Crystal  System  Functional  Remark  Nuclear quadrupole coupling constant C_Q of ⁷¹Ga [MHz]
amorphous InGaZnO4 of low density (5.24 g/cm³)  Ga atom (bonded to 4 O; 3.20 Å from the defect) at an O vacancy holding one H (charge +1; as H on metal; the missing O was bonded to 2 Ga and 1 Zn; nearest metals Ga at 1.9 Å, Zn at 2.7 Å, Ga at 3.1 Å, Zn at 3.2 Å and Ga at 3.3 Å)  LAK on r2SCAN geometries  such values missed their lab check; a learned potential made the glass  -18.3